First-principles data

1. LaTaN2O (space group Fmmm), -1.5% (001) biaxial strain: r²SCAN volume 12.9 Å³/atom
2. CsGeF3 (space group R3c): PBEsol hole eff. mass (directional harmonic avg.) 1.171 m₀, Voigt–Reuss–Hill shear modulus 4.69 GPa, isotropic Young's modulus in the Voigt–Reuss–Hill (VRH) scheme 12.52 GPa, c11 17.98 GPa, c12 11.56 GPa
3. Mn2FePb3 (space group Cmmm), in the Mn2FeSn3 lattice: r²SCAN magnetic moment per atom 1.50 Bohr magnetons per atom
4. Nb3S5Se (space group P3m1), in the Re3S5Se lattice: HSE06+D3(BJ) calculated VBM–CBM gap 0.00 eV
5. Rb2Sn2AsBi (space group P3m1): r²SCAN bulk modulus K 24 GPa
6. Hf8Pt (space group I4/mmm): PBEsol formation energy -0.14 eV per atom
7. PdAu2In (space group P3m1), -1.5% uniaxial strain along [11-20]: PBEsol volume 17.5 Å³/atom
8. CaCoAs2 (space group P4/nmm), at 6 GPa: HSE06 calculated VBM–CBM gap 0.00 eV
9. Y3Zn2Ga (space group P-3m1), +2.4% biaxial strain in the (0001) plane, other dimensions held: r²SCAN electronic density of states near the Fermi level (within about 0.2 eV) 0.734 states/eV per atom, energy relative to the unstrained structure 13.26 meV atom⁻¹, mean in-plane stress σ∥ (positive = tensile) 3.699 GPa
10. LiLuNiSi (space group F-43m): HSE06 volume 14.3 Å³/atom
11. CaIr2Sn7 (space group I4/mmm): r²SCAN cell length a 4.589 Å, lattice constant c 22.25 Å, density ρ 8.900 g/cm³, ⟨dNN⟩ 2.862 Å
12. Ni3Tl2SeS (space group R3m): PBEsol (remark: without LO-TO splitting) highest Γ-point phonon frequency 392 cm^-1
13. PbZnS2 (space group P4/mmm): MACE-MPA-0 (machine-learned potential) bulk modulus K 60 GPa
14. Ba2ZnAl (space group Imm2): HSE06 volume 33.3 Å³/atom
15. La4RhAu2In (space group R-3m), at 4.5 GPa: PET-MAD-S 1.6 (machine-learned potential) volume 24.7 Å³/atom
16. post-perovskite MgGeO3 (space group Cmcm), at 4 GPa: HSE06 maximum first-shell O–neighbour separation r_max 2.019 Å, relative volume change -1.995 %
17. PbBi2O4 (space group C2/m): HSE06 average distance from the Pb site to its 6 nearest neighbors 2.586 Å
18. TiCoNiAl (space group P42/mmc): HSE06 calculated VBM–CBM gap 0.00 eV
19. CaLa2GeO6 (space group R-3): r²SCAN volume 13.2 Å³/atom
20. full-Heusler MnPd2Sn: HSE12s magnetic moment per atom 1.17 Bohr magnetons per atom [measured: saturation moment per atom 1.05 μB]
21. Ba5Bi4 (space group Cmce): HSE06 calculated VBM–CBM gap 0.46 eV
22. Y2TiCu6 (space group P6/mmm): r2SCAN+D3(BJ)-ATM+SOC formation energy -0.07 eV per atom
23. MnBeZn2S4 (space group I-42m): PET-OMat-S (machine-learned potential) bulk modulus K 71 GPa
24. Ti2Ag3 (space group I4/mmm): HSE06 volume 17.4 Å³/atom